Simulation summary

Within DFT (r2SCAN), ScSr2TeO6 in R-3, #148 is found to have a unscreened plasma energy of free electrons of 2.36 eV, a lowest plasmon of 1.11 eV, an interband onset of 2.88 eV, a width of clear window above plasmon of 1.77 eV, a sunlight absorbed by an opaque piece of 79 % and a daylight through a 10 nm film of 97 %.
Within DFT (r2SCAN), Ni9CrGe2 in P4/mmm, #123 is found to have a unscreened plasma energy of free electrons of 2.27 eV, a least unscreened plasma energy over polarisations of 1.97 eV, a lowest plasmon of 17.45 eV, a plasmonic quality −ε1/ε2 at 633 nm of 0.47, a sunlight absorbed by an opaque piece of 34 % and a daylight through a 10 nm film of 18 %.
Within DFT (r2SCAN), CuY5S4 in C2/m, #12 is found to have a unscreened plasma energy of free electrons of 2.54 eV, a least unscreened plasma energy over polarisations of 2.21 eV, a lowest plasmon of 12.91 eV, a plasmonic quality −ε1/ε2 at 633 nm of 0.56, a sunlight absorbed by an opaque piece of 46 % and a daylight through a 10 nm film of 53 %.
Zn4Pd2Ba3 in C2/m, #12 was studied in DFT (r2SCAN), where its unscreened plasma energy of free electrons equals 3.76 eV, its least unscreened plasma energy over polarisations equals 3.11 eV, its lowest plasmon equals 6.49 eV, its plasmonic quality −ε1/ε2 at 633 nm equals 0.76, its sunlight absorbed by an opaque piece equals 38 % and its daylight through a 10 nm film equals 42 %.
Cu6Si in R-3m, #166 was studied in DFT (r2SCAN), where its unscreened plasma energy of free electrons equals 7.84 eV, its least unscreened plasma energy over polarisations equals 7.44 eV, its lowest plasmon equals 15.41 eV, its plasmonic quality −ε1/ε2 at 633 nm equals 0.97, its sunlight absorbed by an opaque piece equals 27 % and its daylight through a 10 nm film equals 39 %.
Ga5PdCa in P4/mmm, #123 was studied in DFT (r2SCAN), where its unscreened plasma energy of free electrons equals 5.95 eV, its least unscreened plasma energy over polarisations equals 5.31 eV, its lowest plasmon equals 13.68 eV, its plasmonic quality −ε1/ε2 at 633 nm equals 0.52, its sunlight absorbed by an opaque piece equals 29 % and its daylight through a 10 nm film equals 17 %.
Within DFT (r2SCAN), In4Y3Ge in I4/mcm, #140 is found to have a unscreened plasma energy of free electrons of 2.77 eV, a least unscreened plasma energy over polarisations of 2.59 eV, a lowest plasmon of 12.90 eV, a plasmonic quality −ε1/ε2 at 633 nm of 0.15, a sunlight absorbed by an opaque piece of 39 % and a daylight through a 10 nm film of 26 %.
Hf2PtZn in Amm2 was studied in DFT (r2SCAN), where its unscreened plasma energy of free electrons equals 3.85 eV, its least unscreened plasma energy over polarisations equals 3.15 eV, its lowest plasmon equals 14.73 eV, its sunlight absorbed by an opaque piece equals 43 %, its daylight through a 10 nm film equals 26 % and its width of hyperbolic range equals 0.00 eV.
Within DFT (r2SCAN), Ir2TaScLa in I-4m2, #119 is found to have a unscreened plasma energy of free electrons of 3.00 eV, a least unscreened plasma energy over polarisations of 2.52 eV, a lowest plasmon of 12.62 eV, a plasmonic quality −ε1/ε2 at 633 nm of 0.05, a sunlight absorbed by an opaque piece of 46 % and a daylight through a 10 nm film of 28 %.
Within DFT (r2SCAN), Hf3TiN in Pm-3m is found to have a unscreened plasma energy of free electrons of 2.66 eV, a lowest plasmon of 10.24 eV, a plasmonic quality −ε1/ε2 at 633 nm of 0.14, a sunlight absorbed by an opaque piece of 46 %, a daylight through a 10 nm film of 32 % and a mean interband ε2 from 800 to 2500 nm of 38.
Within DFT (r2SCAN), PbCuSm in P6_3mc, #186 is found to have a unscreened plasma energy of free electrons of 1.83 eV, a least unscreened plasma energy over polarisations of 1.24 eV, a lowest plasmon of 13.35 eV, a sunlight absorbed by an opaque piece of 48 %, a daylight through a 10 nm film of 20 % and a width of hyperbolic range of 0.00 eV.
InGd in Pmmm, #47 was studied in DFT (r2SCAN), where its unscreened plasma energy of free electrons equals 3.86 eV, its least unscreened plasma energy over polarisations equals 2.52 eV, its lowest plasmon equals 12.38 eV, its sunlight absorbed by an opaque piece equals 45 %, its daylight through a 10 nm film equals 23 % and its width of hyperbolic range equals 0.00 eV.
Within DFT (r2SCAN), Ga2NiCo in Cmcm, #63 is found to have a unscreened plasma energy of free electrons of 6.30 eV, a lowest plasmon of 17.94 eV, a sunlight absorbed by an opaque piece of 43 %, a daylight through a 10 nm film of 34 %, a width of hyperbolic range of 0.00 eV and a mean interband ε2 from 800 to 2500 nm of 13.
ZrLa4N4 in R-3m, #166 was studied in r2SCAN+rVV10, where its unscreened plasma energy of free electrons equals 3.54 eV, its least unscreened plasma energy over polarisations equals 3.12 eV, its lowest plasmon equals 12.42 eV, its plasmonic quality −ε1/ε2 at 633 nm equals 0.25, its sunlight absorbed by an opaque piece equals 50 % and its daylight through a 10 nm film equals 73 %.
ScCoGa2 in Cmcm was studied in DFT (r2SCAN), where its unscreened plasma energy of free electrons equals 4.27 eV, its least unscreened plasma energy over polarisations equals 3.96 eV, its lowest plasmon equals 15.41 eV, its sunlight absorbed by an opaque piece equals 44 %, its daylight through a 10 nm film equals 26 % and its width of hyperbolic range equals 0.00 eV.
PaKS2 in R-3m, #166 was studied in r2SCAN+rVV10, where its unscreened plasma energy of free electrons equals 1.25 eV, its lowest plasmon equals 12.66 eV, its sunlight absorbed by an opaque piece equals 75 %, its daylight through a 10 nm film equals 75 % and its mean interband ε2 from 800 to 2500 nm equals 8.4.